r²SCAN run on an extra Nb atom in hydrogenated amorphous silicon nitride (SiN:H) with 20% H, charge +3, Fermi level at mid-gap, mean over cells' lowest sites (remark: not checked against measurements; the glass is a bond-switching model; the guest binds to a flaw of the glass in some cells) finished: heat of solution relative to bulk Nb = 4.09 eV, insertion energy relative to an isolated Nb atom = -2.33 eV
optB86b-vdW on r2SCAN geometries run on cubic IrAl (space group #221), Ni_Al (remark: not checked against measurements; may not be converged with the cell's size) finished: dissolution energy of Ni with elemental bulk Ni and Al as reference states = 1.34 eV
r²SCAN run on Fe atom inserted into amorphous Si3N4, -1 charge state, Fermi level at the middle of the gap, averaged over supercells using the most stable site in each (remark: not checked against measurements; a learned potential made the glass; the guest binds to a flaw of the glass in some cells) finished: heat of solution relative to bulk Fe = 1.87 eV, insertion energy relative to an isolated Fe atom = -2.76 eV
PBEsol on rescaled r2SCAN geometries run on hexagonal TaN (space group #187), P bound to the N vacancy, P with 6 Ta and 8 N neighbors, including N vacancy formation, chemical potentials from gaseous P2 for P and the pure element for N (remark: not checked against measurements) finished: solution energy without ZPE correction = 2.17 eV, energy of solution corrected for zero-point vibrations using r2SCAN frequencies = 2.24 eV
r2SCAN+rVV10 on r2SCAN geometries run on an extra Sn atom in amorphous LaAlO3, charge +1, Fermi level at mid-gap, mean over cells' lowest sites (remark: not checked against measurements; a learned potential made the glass) finished: heat of solution relative to bulk Sn = 1.34 eV, insertion energy relative to an isolated Sn atom = -2.04 eV
PBEsol on r2SCAN geometries run on hexagonal V2AlC (space group #194), Ag_C (remark: not checked against measurements) finished: Ag impurity formation energy, referenced to bulk Ag and diamond = 7.94 eV
PBE0-D3(BJ) on r2SCAN+rVV10 geometries run on a-Y2Si2O7, one triplet O2 molecule, deepest energy well in a single cell, centered 2.36 Å from the closest atom of the undisturbed matrix, with a closest contact of 2.55 Å between O and Y (remark: not checked against measurements; a learned potential made the glass; the search can miss sites where the gas takes an electron or reacts) finished: gas insertion energy E_ins (w.r.t. the free gas, negative for binding) = 0.43 eV
DD-PBE0 on r2SCAN geometries run on Mg interstitial in amorphous SiOCN with an H content of 11%, +2 charge state, Fermi level at the middle of the gap, averaged over supercells using the most stable site in each (remark: not checked against measurements; the glass is a bond-switching model) finished: insertion energy relative to an isolated Mg atom = -1.43 eV
r²SCAN run on orthorhombic Ni2Si (space group #62), Pt_Si, chemical-potential range limited by precipitation of the pure elements or by vacancies forming spontaneously, without other compounds as competing phases (remark: not checked against measurements) finished: defect formation energy of dissolved Pt, Ni-rich chemical potentials, bulk Pt reference = 0.33 eV, defect formation energy of dissolved Pt, Si-rich chemical potentials, bulk Pt reference = 1.91 eV
r²SCAN run on cubic Mo3Si (space group #223), Li_Si (remark: not checked against measurements) finished: dissolution energy of Li with elemental bulk Li and Si as reference states = 2.11 eV
RPBE on r2SCAN geometries run on trigonal Nb2N (space group #162), Zn_N, lowest-energy inequivalent site (remark: not checked against measurements) finished: solution energy of Zn relative to bulk Zn and N2 = 5.76 eV
PBEsol on r2SCAN geometries run on hexagonal NbN (space group #187), Cd_Nb, chemical-potential range limited by precipitation of the pure elements or by vacancies forming spontaneously, without other compounds as competing phases (remark: not checked against measurements; a structure wasn't relaxed in its final electronic state) finished: defect formation energy of dissolved Cd, Nb-rich chemical potentials, bulk Cd reference = 5.17 eV, defect formation energy of dissolved Cd, N-rich chemical potentials, bulk Cd reference = 2.51 eV